Within r²SCAN, Ce4Rh4Si3 (space group C2/c) is found to have an E_form of -1.0 eV atom⁻¹.